Computed values

[r2SCAN+rVV10] (001)-oriented polar orthorhombic Hf0.5Zr0.5O2 (space group Pca2_1) between short-circuited oxygen-terminated IrO2(100) electrodes, 8 cation planes thick, ordered alloy, rutile IrO2 strained to fit the film, abrupt single-domain model, polarization counted from cubic fluorite, with 1 O added for each outermost cation at its top interface, polarized toward the top interface, at the interface that the polarization points toward (remark: not checked against measurements; the film reconstructed here): 2D density of O(film)···Ir(electrode) close contacts = 7.6 per nm², closest O(film)···Ir(electrode) contact = 1.81 angstrom, mean contact distance d(O_film–Ir_electrode) = 1.87 angstrom, 2D density of Hf(film)···O(electrode) close contacts = 2.5 per nm², closest Hf(film)···O(electrode) contact = 2.21 angstrom, mean contact distance d(Hf_film–O_electrode) = 2.28 angstrom